Computed values

[r²SCAN] VMn5C2 (space group P21/m, no. 11): formation energy = -0.1 eV per atom
[r²SCAN] SrSb2Te4 (space group P21/m): density = 5.11 g/cm³, energy above competing phases = 73 meV/atom, cohesive energy = 2.88 eV/atom
[r²SCAN] Sc2ZrO (space group Cmmm, no. 65): density = 4.65 g/cm³, energy above competing phases = 40 meV/atom, cohesive energy = 5.72 eV/atom, states at Fermi level = 0.89 per eV per atom
[r2SCAN+U] Fe2W2O9 (space group Cmc21, no. 36): shear modulus = 35 GPa, Young's modulus = 81 GPa
[r2SCAN+U] CoInO3 (space group P63mc, no. 186): formation energy = -1.5 eV per atom
[r2SCAN+U] CdMn2UO6 (space group R3): bulk modulus = 129 GPa
[r2SCAN+U] Sc2V9O12 (space group P-3m1): formation energy = -2.5 eV per atom
[r2SCAN+rVV10] MoSe (space group R-3m, no. 166): magnetic moment = 0.0 μB per atom
[r²SCAN] Na9Li4Fe3Zr3Ti5O27 (space group P1): formation energy = -2.6 eV per atom
[r2SCAN+rVV10] (101)-oriented MgMo3Co4Ge4 surface (space group I-42m, no. 121), non-spin-polarized: work function = 4.4 eV
[r2SCAN+U] Cs3CoFe3O8 (space group P1): density = 4.35 g/cm³, energy above competing phases = 20 meV/atom
[AFQMC on the volume (with the RPA's size correction)] YScAl2O6 (space group Pmn21): volume by AFQMC = 9.79 Å³ per atom, correction by AFQMC to the volume = 0.3 %, bulk modulus by AFQMC = 220 GPa
[r2SCAN+rVV10] HgBe3O4 (space group Pna21, no. 33): formation energy = -2.1 eV per atom
[r²SCAN] Ti3CrC (space group P4/nmm, no. 129) (remark: the magnetic order is undecided): magnetic moment = 0.0 μB per atom
[r2SCAN+rVV10] Co2Au2Se5 (space group Pm) (remark: the magnetic order is undecided): magnetic moment = 0.2 μB per atom
[r²SCAN] Cr5B4 (space group P-4m2, no. 115) (remark: the magnetic order is undecided): magnetic moment = 0.0 μB per atom